Task: estimate the r2SCAN result for ordered Mg₀.₅Hg₀.₅S [Cm, #8] (at 300 K).
Answer: cubic anharmonic force as a percentage of the harmonic force at classical thermal displacements 25, percentage contribution of four-phonon processes to the scattering of heat-carrying phonons 29 and coherence contribution to lattice thermal conductivity in percent 10

Task: estimate the r2SCAN result for monoclinic LiYO₂ (at 300 K).
Answer: cubic anharmonic force as a percentage of the harmonic force at classical thermal displacements 16, percentage contribution of four-phonon processes to the scattering of heat-carrying phonons 4 and coherence contribution to lattice thermal conductivity in percent 7